DFT results

## CH3CH(CH3)CH3 adsorbed on Al/Cu-terminated θ-CuAl2(101)
detailed balance with unit sticking on rev-vdW-DF2 results
remark: this method missed its lab check on binding energies
log10(k_des/s⁻¹) at 200 °C: 11.9
log10(k_des/s⁻¹) at 300 °C: 12.4
log10(k_des/s⁻¹) at 400 °C: 12.7

## RuCl4 on Al/Ru-terminated RuAl(110)
detailed balance with unit sticking on RPBE//rev-vdW-DF2 results
remark: the same calculation in rev-vdW-DF2 missed its lab check on binding energies
log10(k_des/s⁻¹) at 200 °C: -23.7
log10(k_des/s⁻¹) at 300 °C: -16.4
log10(k_des/s⁻¹) at 400 °C: -11.3